Computed values

Br1 Cl2 Cs2 Cu2 I1 in No. 38; BEEF-vdW; mixing energy relative to CsCuClBr and CsCuClI in the Cmcm structure: 4.008 meV/atom